Computed values

Ba2Mn(OH)6 (P21/c)
functional: r2SCAN+U
avg. on-site spring constant k of Ba: 107 N/m
avg. on-site spring constant k of Mn: 140 N/m
avg. on-site spring constant k of O: 322 N/m
avg. on-site spring constant k of H: 272 N/m

samarium aluminate (Pnma)
functional: r2SCAN meta-GGA
avg. on-site spring constant k of Sm: 226 N/m
avg. on-site spring constant k of Al: 328 N/m
avg. on-site spring constant k of O: 226 N/m

cesium hydroxide (Pnma)
functional: r2SCAN meta-GGA
avg. on-site spring constant k of Cs: 36 N/m
avg. on-site spring constant k of O: 279 N/m
avg. on-site spring constant k of H: 266 N/m

Ca3Co4Sn13 (Pm-3n)
functional: r2SCAN meta-GGA
avg. on-site spring constant k of Ca: 58 N/m
avg. on-site spring constant k of Co: 131 N/m
avg. on-site spring constant k of Sn: 86 N/m

CuCrHfS4 (Imma)
functional: r2SCAN meta-GGA
avg. on-site spring constant k of Cu: 72 N/m
avg. on-site spring constant k of Cr: 164 N/m
avg. on-site spring constant k of Hf: 172 N/m
avg. on-site spring constant k of S: 152 N/m

SrMg (Pm-3m)
functional: r2SCAN meta-GGA
avg. on-site spring constant k of Sr: 42 N/m
avg. on-site spring constant k of Mg: 28 N/m

aluminum oxyhydroxide (Pmn21)
functional: r2SCAN meta-GGA
avg. on-site spring constant k of Al: 333 N/m
avg. on-site spring constant k of O: 345 N/m
avg. on-site spring constant k of H: 200 N/m

CrB-type SrGe (Cmcm)
functional: r2SCAN meta-GGA
avg. on-site spring constant k of Sr: 64 N/m
avg. on-site spring constant k of Ge: 79 N/m

α-strontium bromide
functional: r2SCAN+rVV10
avg. on-site spring constant k of Sr: 63 N/m
avg. on-site spring constant k of Br: 49 N/m

In3GaP4 (P-43m)
functional: r2SCAN meta-GGA
avg. on-site spring constant k of In: 147 N/m
avg. on-site spring constant k of Ga: 143 N/m
avg. on-site spring constant k of P: 172 N/m

L-SbOF (Pnma)
functional: r2SCAN+rVV10
avg. on-site spring constant k of Sb: 301 N/m
avg. on-site spring constant k of O: 208 N/m
avg. on-site spring constant k of F: 105 N/m

barium indate (Ima2)
functional: r2SCAN meta-GGA
avg. on-site spring constant k of Ba: 111 N/m
avg. on-site spring constant k of In: 268 N/m
avg. on-site spring constant k of O: 138 N/m

magnesium gallium selenide (R-3m)
functional: r2SCAN+rVV10
avg. on-site spring constant k of Mg: 93 N/m
avg. on-site spring constant k of Ga: 152 N/m
avg. on-site spring constant k of Se: 124 N/m

Ca4Se3S (P4/mmm)
functional: r2SCAN+rVV10
avg. on-site spring constant k of Ca: 83 N/m
avg. on-site spring constant k of Se: 93 N/m
avg. on-site spring constant k of S: 78 N/m

CuGaGeTe4 (I-4)
functional: r2SCAN+rVV10
avg. on-site spring constant k of Cu: 67 N/m
avg. on-site spring constant k of Ga: 124 N/m
avg. on-site spring constant k of Ge: 158 N/m
avg. on-site spring constant k of Te: 112 N/m

Ba2MnHfSe5 (Cmc21)
functional: r2SCAN+rVV10
avg. on-site spring constant k of Ba: 74 N/m
avg. on-site spring constant k of Mn: 109 N/m
avg. on-site spring constant k of Hf: 126 N/m
avg. on-site spring constant k of Se: 97 N/m

Ba3V4O13 (C2/c)
functional: r2SCAN meta-GGA
avg. on-site spring constant k of Ba: 83 N/m
avg. on-site spring constant k of V: 813 N/m
avg. on-site spring constant k of O: 246 N/m

alpha-cadmium sulfate
functional: r2SCAN meta-GGA
avg. on-site spring constant k of Cd: 122 N/m
avg. on-site spring constant k of S: 1206 N/m
avg. on-site spring constant k of O: 359 N/m

RuP3O9 (P-1)
functional: r2SCAN meta-GGA
avg. on-site spring constant k of Ru: 485 N/m
avg. on-site spring constant k of P: 997 N/m
avg. on-site spring constant k of O: 394 N/m

Eu2(CN2)Cl2 (C2/m)
functional: r2SCAN meta-GGA
avg. on-site spring constant k of Eu: 93 N/m
avg. on-site spring constant k of C: 848 N/m
avg. on-site spring constant k of N: 469 N/m
avg. on-site spring constant k of Cl: 52 N/m

indium iodate (R-3)
functional: r2SCAN+rVV10
avg. on-site spring constant k of In: 253 N/m
avg. on-site spring constant k of I: 594 N/m
avg. on-site spring constant k of O: 224 N/m

SrMg2Ga2N4 (Cm)
functional: r2SCAN meta-GGA
avg. on-site spring constant k of Sr: 93 N/m
avg. on-site spring constant k of Mg: 200 N/m
avg. on-site spring constant k of Ga: 262 N/m
avg. on-site spring constant k of N: 222 N/m

CuHg2AlSe4 (I-4)
functional: r2SCAN+rVV10
avg. on-site spring constant k of Cu: 67 N/m
avg. on-site spring constant k of Hg: 67 N/m
avg. on-site spring constant k of Al: 162 N/m
avg. on-site spring constant k of Se: 130 N/m

WMo3Te2S6 (P-6m2)
functional: r2SCAN+rVV10
avg. on-site spring constant k of W: 397 N/m
avg. on-site spring constant k of Mo: 344 N/m
avg. on-site spring constant k of Te: 189 N/m
avg. on-site spring constant k of S: 201 N/m